Calculated properties

Compound	System	Method	Remark	Result
F on O's site in amorphous Ga-Zn oxide (Ga:Zn = 1:5)	mean over sites, Fermi level at the conduction band minimum, against ½F2 and ½O2	DD-PBE0	a learned potential made the glass; not checked against measurements	E^f (q = +1) -0.08 eV
CHCHCHCC adsorbed on Al-terminated RuAl(100) precovered with 5.6 Cl per nm²	1.07 nm² cell	optB88-vdW//rev-vdW-DF2	the same calculation in rev-vdW-DF2 missed its lab check on clean surfaces; the surface itself rearranges; the search may have missed a lower arrangement of the layer	formation energy ΔE_f with respect to gaseous CH4 and H2 6.77 eV; change in adsorption energy relative to the clean surface (positive = weaker binding) 0.09 eV
BH2 adsorbate on Mo(321)	-	RPBE//rev-vdW-DF2	the same calculation in rev-vdW-DF2 missed its lab check	formation energy ΔE_f with respect to gaseous BH3 and H2 -2.30 eV
Zr(CH3NCH2)(N(CH3)2) adsorbed on Si-terminated ZrSi2(021) (axes c < a < b)	-	r²SCAN+rVV10//rev-vdW-DF2	the same calculation in rev-vdW-DF2 missed its lab check	formation energy taking Zr(s), CH4(g), NH3(g) and H2(g) as the reference states 1.47 eV
Ir(Me-amd) adsorbed on Al/Ir-terminated IrAl(110)	Me-amd: N,N'-dimethylacetamidinate	RPBE//rev-vdW-DF2	the same calculation in rev-vdW-DF2 missed its lab check	formation energy taking Ir(s), CH4(g), NH3(g) and H2(g) as the reference states 6.02 eV
SiHCH2CHCH2 on the silicon-terminated PtSi(011) surface, Miller index referred to axes b < a < c	-	r²SCAN+rVV10//rev-vdW-DF2	the same calculation in rev-vdW-DF2 missed its lab check	ΔE_f (vs. CH4(g), SiH4(g), H2(g)) 1.21 eV
CHNH2 adsorbate on Ir(111)	-	r²SCAN+rVV10//rev-vdW-DF2	the same calculation in rev-vdW-DF2 missed its lab check	ΔE_f (vs. CH4(g), NH3(g), H2(g)) 0.19 eV
molecular N2 at an interstitial site in a-In-Zn-O (In:Zn atomic ratio 1:2)	void-edge site that at charge 0 holds an end-on N2 molecule, distal N not bonded to a metal, proximal N 2.29 Å from Zn, Fermi energy at the conduction band bottom, N2 gas as reference	HISS	a learned potential made the glass; not checked against measurements; without dispersion; one site in one model	E^f (q = 0) 2.67 eV
Si(CH3)2(OC(CF3)(CHC(CF3)(O))) on Ru(0001)	-	r²SCAN+rVV10//rev-vdW-DF2	the same calculation in rev-vdW-DF2 missed its lab check	formation energy against CH4(g), SiH4(g), H2O(g), HF(g) and H2(g) 6.65 eV
Al2O3/Al0.25Ga0.75N(0001) interface with a nearby oxygen vacancy	0.8 Å into the amorphous Al2O3 from interface 1, the Ga face, (0001), of Al0.25Ga0.75N against Al2O3, at a site bonded to 2 Al + 1 Ga, Fermi level at the VBM of Al0.25Ga0.75N, against O2 molecules	HISS	one site in one model; a nearby site is lower; a lower state of another sort isn't counted; a lower structure may be missing; not checked against measurements	defect formation energy E_f for q = +2 -0.03 eV
CHNH2 adsorbed on the (111) facet of CoSi2 with Si as the terminating layer	-	r²SCAN+rVV10//rev-vdW-DF2	the same calculation in rev-vdW-DF2 missed its lab check	ΔE_f (vs. CH4(g), NH3(g), H2(g)) 1.26 eV
CH3CHC adsorbed on Rh(111)	-	r²SCAN+rVV10//rev-vdW-DF2	the same calculation in rev-vdW-DF2 missed its lab check; the slab's lower magnetic state isn't used	formation energy ΔE_f with respect to gaseous CH4 and H2 2.14 eV